First-principles data

CaGeZn11 (space group C2/m) by r²SCAN => elastic stiffness constant C11 105 GPa, elastic stiffness constant C12 46.2 GPa, elastic stiffness constant C13 52.6 GPa, elastic stiffness constant C22 134 GPa, elastic stiffness constant C23 55.5 GPa, elastic stiffness constant C33 137 GPa
Ba2CaSe4Sn (space group P2/m) by r²SCAN+rVV10 => bulk elastic modulus 47 GPa
Cs2F6RbV (space group R-3m) by r²SCAN+U => average volume per atom 19.7 Å³ per atom
Cr2CsGaO8 (space group P-3m1) by r²SCAN => average volume per atom 17.1 Å³ per atom